Calculated properties

Q: What does r2SCAN+D3(BJ) give for Zr3NbAl2C2(11-20) [P3m1] (8.1 Å thin film)?
A: The surface energy is 2.44 J/m^2.

Task: estimate the PBEsol result for CsPb2Cl5 [Immm].
Answer: aggregate shear-wave velocity V_S 1.435 km s⁻¹ and elastic-constant Debye temperature T_D 153.6 K

Task: estimate the PBEsol result for a substitutional Hf impurity in rhombohedral Sb [R-3m] (site fraction 1/54).
Answer: substitution energy E_sub 0.69 eV

Task: estimate the PET-MAD-S 1.6 (machine-learned potential) result for Na2RaSnSe4 [I-42m].
Answer: B_0 26 GPa

Task: estimate the r²SCAN result for Gd at the Y position (site 2 of 2) in Y3BiTe2 [C2/m] (site fraction 1/15).
Answer: N(E) within ~0.4 eV of E_F 0.496 states/eV per atom, spin polarization near E_F -8.05 %, total magnetization of the cell 7.12 Bohr magnetons and largest single-site spin moment (m_max) 7.149 Bohr magnetons

Task: estimate the r²SCAN result for the (001) surface of V2Al3 [P4132] (10.0 Å film).
Answer: mean NN distance 2.547 Å, slab thickness between the outermost nuclei 9.160 Å and shortest interatomic distance 2.309 Å

Q: What does HSE06 give for Ca at the Ba position in BaLaTi2O5 [P4/mmm] (site fraction 1/4)?
A: The substitution energy E_sub is 0.38 eV.

Q: What does HSEsol give for SrPd2Ga(10-10) [P6_3/mmc] (11.3 Å thin film) (remark: doubtful: it includes the strain energy of another functional's geometry)?
A: The surface energy is 1.27 J/m^2.

Task: estimate the LDA result for a neutral Se vacancy (site 1 of 3) in Ga8TeSe3S4 [Pm] (32-atom cell, from the pure elements) (remark: doubtful: it includes the strain energy of another functional's geometry).
Answer: ΔE_f 3.04 eV

Task: estimate the r²SCAN result for I at the Se position (site 1 of 3) in Pt5S5Se3Te2 [P3m1] (site fraction 1/9) (remark: doubtful: it includes the strain energy of another functional's geometry).
Answer: substitution energy E_sub 0.73 eV

Q: What does r2SCAN+SOC give for Sc at the Nb position in CaNb2Ir2 [I4/mmm] (site fraction 1/10)?
A: The N(E) within ~0.4 eV of E_F is 0.468 states/eV per atom.

Task: estimate the r²SCAN result for P at the S position (site 1 of 3) in Cd5Zn3S3Se5 [P3m1] (site fraction 1/9).
Answer: substitution energy E_sub 2.30 eV

Q: What does HLE17 give for SrSeO4(001) [I4_1/a] (12.1 Å thin film)?
A: The E_vac − E_CBM is 4.61 eV.

Q: What does PBEsol+DMFT give for Zn at the Pt position in L12-ordered Fe3Pt (11.1% Zn doping)?
A: The max. long-lived d moment (PM state) is 1.933 Bohr magnetons and the largest instantaneous d-shell magnetic moment is 2.469 Bohr magnetons.

Q: What does LDA give for HgNO3I [Pnma]?
A: The conduction-band effective mass is 0.55 m₀.

Task: estimate the r²SCAN result for ScPd2AgGa2 [P-3m1].
Answer: N(E) within ~0.2 eV of E_F 0.403 states/eV per atom

Task: estimate the r²SCAN result for TiTa2NbMo4(11-20) [R-3m] (6.8 Å thin film).
Answer: N(E) within ~0.2 eV of E_F 1.021 states/eV per atom

Task: estimate the HSE06 result for CaPtCuGa2(100) [P4/nmm] (8.5 Å thin film) (remark: doubtful: it includes the strain energy of another functional's geometry).
Answer: surface energy 1.05 J/m^2

Task: estimate the r2SCAN+D3(BJ) result for a 2D sheet of Hf4SnSe9Te [Cm] (1 monolayer).
Answer: IP 5.59 eV

Task: estimate the r²SCAN result for Ti6N2O(10-10) [P-31m] (8.9 Å thin film).
Answer: N(E) within ~0.2 eV of E_F 0.703 states/eV per atom

Task: estimate the r²SCAN result for BaRh2Ge2(101) [I4/mmm] (3.9 Å thin film).
Answer: E_vac − E_F 4.32 eV

Task: estimate the r²SCAN result for Zr6MoRh(100) [I4/mmm] (11.6 Å thin film).
Answer: N(E) within ~0.2 eV of E_F 1.089 states/eV per atom

Task: estimate the PBEsol result for GdCuCd(10-10) [P-62m] (12.8 Å thin film).
Answer: N(E) within ~0.2 eV of E_F 1.315 states/eV per atom, spin polarization near E_F -28.12 % and largest single-site spin moment (m_max) 7.061 Bohr magnetons

Task: estimate the MACE-MPA-0 (machine-learned potential) result for Y3RuNi2 [P4/mmm].
Answer: lowest zone-center optical phonon frequency (negative if imaginary) 56.22 1/cm

Q: What does PBEsol give for Al4Zr2C5 [R-3m]?
A: The N(E) within ~0.4 eV of E_F is 0.155 states/eV per atom.

Q: What does rSCAN give for AgSbH4F2 [I4/mmm] (remark: doubtful: it includes the strain energy of another functional's geometry)?
A: The formation energy is -0.47 eV per atom.

Task: estimate the TASK result for Li9BiSb2(001) [Immm] (20.8 Å thin film).
Answer: E_vac − E_CBM 1.79 eV

Task: estimate the r2SCAN+rVV10 result for Sc2SbSe(100) [Pnma] (16.9 Å thin film).
Answer: E_vac − E_F 4.26 eV

Task: estimate the r²SCAN result for a neutral N interstitial in Ca2PtNi3 [R-3m] (24-atom cell).
Answer: N(E) within ~0.4 eV of E_F 0.625 states/eV per atom

Q: What does r2SCAN+D3(BJ) give for Ba at the Rb position (next to 3 Cu, 4 K, 4 Rb and 3 Sb) in Rb3K2CuSb2 [R-3m] (site fraction 1/12) (remark: doubtful)?
A: The substitution energy E_sub is 0.48 eV.

Q: What does PET-OMat-S (machine-learned potential) give for Ca3FeN3(001) [Cmcm] (7.4 Å thin film)?
A: The surface energy is 0.70 J/m^2.

Q: What does optB88-vdW give for a 2D sheet of Hf2NbTe6?
A: The E_vac − E_F is 4.76 eV.